Simulation summary

orthorhombic Ga2BPAs2 (Imm2), +1% biaxial strain in the (001) plane
functional: r²SCAN+D3(BJ)
conduction-band effective mass: 0.30 m₀

tetragonal Pb4CdSeTe4 (I4/mmm)
functional: SCAN
conduction-band effective mass: 0.21 m₀

triclinic C6H4F4Br2Bi2 (P-1)
functional: LDA
remark: doubtful
conduction-band effective mass: 1.32 m₀

dry ice (CO2), at 4 GPa
functional: HSE06+D3
conduction-band effective mass: 0.74 m₀

triclinic Li2SnI4 (P1), P1 order with 62% unlike pairs
functional: PBEsol
conduction-band effective mass: 0.45 m₀

anticotunnite Li2O, +3% biaxial strain in the (100) plane
functional: GLLB-SC
conduction-band effective mass: 0.79 m₀

monoclinic C6H2Cl2O4 (P21/c), -2% biaxial strain in the (001) plane
functional: r2SCAN
conduction-band effective mass: 2.93 m₀

C3H3BrN2O3 (P21/m)
functional: HSE12+SOC
conduction-band effective mass: 3.94 m₀

monoclinic Tl2PbBr4 (C2/m), -2.4% uniaxial strain along [100]
functional: GLLB-SC
conduction-band effective mass: 0.36 m₀

Cs2PtF6 (P-3m1)
functional: SCAN
conduction-band effective mass: 3.48 m₀

hexagonal WS2 (P-6m2), at 1.5 GPa
functional: r²SCAN+D3(BJ)
conduction-band effective mass: 0.59 m₀

MgTiIrAl (F-43m)
functional: mBJ+SOC
conduction-band effective mass: 0.80 m₀